Computed values

When a single Ga atom adsorbed on the pristine β-Si3N4(0001) surface is calculated with r2SCAN+rVV10 (remark: the adatom is metastable, as it's lower once it enters or rearranges the surface; the surface is metastable, as it has a lower form), the nearest-neighbour distance to N at the preferred adsorption site is 2.06 angstrom, the adatom height at the lowest-energy site, relative to the outermost atom of the clean surface is 1.30 angstrom, the Bader charge at the preferred adsorption site is 0.56 e and the absolute Hirshfeld spin moment of the adatom at its most stable site is 0.53 μB.
When indium- and gadolinium-codoped wurtzite AlN, with 8.33% and 8.33% of cation sites occupied, respectively (cell and ions relaxed to zero stress, single Al40In4Gd4N48 SQS cell) is calculated with DFT-r2SCAN (remark: the same calculation in HSE06 missed its lab check; 4f levels left out), the computed Eg (counting any defect levels) is 3.39 eV.
We ran transition-state theory on ωB97M(2)//PBE0-D3(BJ) on the gas-phase reaction Rh(Me-amd)(C2H4)2 + NH3 → Rh(NH2)(C2H4)2 + HMe-amd (Me-amd: N,N'-dimethylacetamidinato) (remark: not checked against measurements; the saddle lies below the separated products; the barrier from the reactants' complex may be much higher) and found that its log10 of the rate per molecule in s⁻¹ at a co-reactant partial pressure of 100 Pa and 400 °C is -2.2.
We ran r2SCAN on HSE06 geometries on the Al–vacancy pair (Al_C–V_C) in cubic diamond (C) (charge -1, spin 1, about D3d symmetry, nucleus: C with 3 C at 1.51 to 1.52 Å and 1 Al at 2.02 Å, with the most spin, mean of 6 alike) (remark: in a test radical the isotropic part was over 25% off the all-electron value) and found that its isotropic ¹³C hyperfine coupling constant is 46.3 MHz and its ¹³C anisotropic hyperfine parameter b (A∥ = a + 2b) is 13.2 MHz.
When the etch step (*Ge)GeH3 → *GeH + GeH2(g) (GeH2 leaving; once the site has reacted with 2 H2) on H-Ge(111) surface with each top Ge atom singly terminated (lateral cell size: 1.25 nm²) is calculated with rev-vdW-DF2//r2SCAN+rVV10 (remark: r2SCAN+rVV10 missed its lab check on barriers; a lower path may exist; the products lie above the transition state; the saddle covers only part of the step), the reaction barrier is 1.33 eV and the overall activation barrier including desorption (largest uphill energy difference from any state to a later one) is 1.82 eV.
When a Zn atom (neighbours O at 1.90, 2.01 and 2.05 Å; H at 1.62 Å; nearest metal Zn at 2.97 Å; 1.62 Å from the defect) at an O vacancy holding one H (charge -1; as H on metal; the missing O was bonded to 2 In and 1 Zn; nearest metals Zn at 1.9 Å, In at 2.1 Å, In at 2.2 Å, Zn at 2.6 Å and Zn at 2.9 Å) in amorphous In-Zn oxide (In:Zn = 1:3) is calculated with LAK on r2SCAN geometries (remark: such values missed their lab check; a learned potential made the glass; it may ionize in a larger cell; metals trap two of the electrons, and in HSE06 such forms are almost never as stable as charge +1), the ⁶⁷Zn C_Q is -24.3 MHz and the asymmetry parameter of the nuclear quadrupole interaction is 0.15.
We ran r2SCAN ΔSCF on r2SCAN+rVV10 geometries on a surface Hf atom (bonded to 6 O; 1.7 Å below the adsorbate-free surface's top heavy atom) beside adsorbed atomic O on aminated (001)-oriented monoclinic HfO2 with surface densities of 3.8 nm⁻² for bridging NH2 and 3.8 nm⁻² for bridging OH (0.95 nm⁻² coverage) (remark: its lab check passed, but had no case like this; the surface is metastable, as it has a lower form; at best metastable, as a reacted form is lower; a bond of the surface opens; less sure for a transition metal in a compound) and found that its Hf 4f7/2 core-level shift with respect to the substrate line is 0.09 eV, its Hf 4f7/2 XPS shift due to initial-state effects, measured from the substrate's own peak is -0.07 eV and its relaxation contribution to the Hf 4f7/2 chemical shift with respect to the substrate peak is 0.16 eV.
We ran r2SCAN on HSE06 geometries on the complex formed by substitutional F on the C site and substitutional vanadium on the Si site in 4H-SiC [P6_3mc, hexagonal] (4H polytype, charge +3, spin 1/2, on the quasi-cubic site of C and the quasi-cubic site of Si, about C1 symmetry, nucleus: C with 3 Si at 1.86 to 1.89 Å and 1 V at 1.91 Å, 1.91 Å from the atom with the most spin) and found that its ∫(ρ↑ − ρ↓) dV over the atom's Voronoi cell is -0.010 electrons.
We ran DFT-r2SCAN on a Zn atom (bonded to 3 O; to 4 O without the defect; 1.82 Å from the defect) at an O vacancy holding one H (charge -1; as H on metal; the missing O was bonded to 1 Ga and 3 Zn; nearest metals Zn at 1.6 Å, Zn at 1.8 Å, Ga at 1.9 Å, Zn at 2.0 Å and In at 3.4 Å) in non-crystalline InGaZnO4 (remark: such values missed their lab check; a learned potential made the glass; metals trap two of the electrons, and in HSE06 such forms are almost never as stable as charge +1) and found that its ⁶⁷Zn C_Q is -15.4 MHz and its asymmetry parameter of the nuclear quadrupole interaction is 0.29.
We ran r2SCAN+rVV10 on HCOOH adsorbed on bare GaN(10-10) (coverage 1.01 per nm², intact) (remark: not checked against measurements; at best metastable, as a reacted form is lower in r2SCAN+rVV10) and found that its E_ads (negative for stable adsorption) is -1.79 eV.
We ran DFT-r2SCAN on interstitial C in RuO2 [P42/mnm] (another low site, C next to 3 O, host Ru displaced off the lattice sites, 1.12 Å from the nearest ideal Ru site) (remark: run without spin, though r2SCAN would give the crystal moments; rough, from a coarse k-mesh) and found that its defect relaxation volume is 5.8 Å3.
When CdS [F-43m] (in tension along [100], other stresses relaxed) is calculated with DFT-r2SCAN (remark: past the first instability in r2SCAN), the strain energy at 25% tensile strain is 189.1 meV per atom, the strain energy at 27.5% tensile strain is 233.6 meV per atom, the strain energy at 30% tensile strain is 282.9 meV per atom, the strain energy at 32.5% tensile strain is 336.7 meV per atom, the strain energy at 35% tensile strain is 394.9 meV per atom and the strain energy at 37.5% tensile strain is 456.8 meV per atom.